Computed values

When a Mo dopant on a Ti site (Mo_Ti) in hexagonal TiZrAs2 [P63mc, #186] (substitution level 1/8) is calculated with HSE06, the DOS within ~0.4 eV of EF is 0.336 states/eV per atom. When a sheet of Mg2VI6 [P-31m] (2 layers) is calculated with HSE12, the IP is 6.88 eV. When Y3Sc2AlN6 [C2/m] is calculated with HSE06, the theoretical largest energy gap near the Fermi level is 1.196 eV and the theoretical energy gap between occupied and unoccupied states is 1.196 eV. We ran PBEsol on the tetragonal TiHf4C5 (1 0 0) surface [I4/m, #87] (10.8 Å thin film) and found that its E_surf is 2.69 J m⁻². We ran HSE06 on a (0001)-oriented film of Nb5Ta2 (roughly 13 Å in thickness, a {111} face of the cubic parent, outermost tantalum substituted with vanadium) (remark: doubtful: the result may owe much to the strain of another method's geometry) and found that its magnetic moment per atom is 0.18 μ_B/atom. We ran HSE06 on the monoclinic Sn5BaTe6 (0 1 0) surface [C2/m, #12] (20.4 Å thin film) and found that its IP is 5.05 eV. When a neutral interstitial H atom (H_i) in monoclinic Ta2ZrC3 [C2/c, #15] (supercell size: 36 atoms) is calculated with HSE06, the DOS within ~0.4 eV of EF is 0.225 states/eV per atom. We ran HSEsol on the tetragonal Zn4PtY5 (1 1 0) surface [P4/mmm, #123] (10.0 Å thin film) and found that its WF is 3.49 eV. We ran PBEsol on an Al dopant on a Ni site (Al_Ni) in tetragonal NiPtNb2 [P4/mmm, #123] (substitution level 1/8) and found that its ΔE_sub is -0.38 eV. When a Sn dopant on an Al site (Sn_Al) in tetragonal Al2GaLa5 [I4/mcm, #140] (substitution level 1/8) is calculated with r2SCAN (remark: doubtful: the cells may differ in a second way, such as a distortion that only some of them made, so their differences needn't come from the stated change), the cell parameter a is 8.580 angstrom and the cell length c is 13.17 angstrom. When orthorhombic In2Ir2Sr [Fmmm, #69] is calculated with r2SCAN, the reflectance R at λ = 589 nm is 56.08 %, the 589 nm refractive index is 2.882, the extinction coefficient at 589 nm is 3.344, the 193 nm refractive index is 1.605 and the extinction coefficient at 193 nm is 1.470. When triclinic InAl3Zn4N4O4 [P1, #1] is calculated with r2SCAN, the mass density is 5.128 g/cm³, the avg. NN distance rNN is 1.902 angstrom, the cell parameter a is 5.210 angstrom, the cell parameter along the b axis is 5.590 angstrom, the cell length c is 6.419 angstrom and the average distance from Al to its 4 nearest neighbors is 1.866 angstrom. When a P dopant on a Te site (P_Te) in cubic CuSbTe [P213, #198] (substitution level 1/8) is calculated with PBEsol, the ΔE_sub is 0.41 eV. When trigonal ZnHg2Se3 [P3m1, #156] is calculated with HSE06, the theoretical lowest direct band-gap energy E_dir is 0.363 eV. We ran HSE06 on a (100) film of HfPd2Au6 (about 12 Å thick (on the ordered crystal's own axes), with Cu for the outermost Au) and found that its DOS within ~0.2 eV of EF is 0.319 states/eV per atom. When the rhombohedral Cu2Ag5 (11-20) surface [R-3m, #166] (4.2 Å thin film) is calculated with AM05 (remark: doubtful: it includes the strain energy of another functional's geometry), the E_surf is 1.37 J m⁻².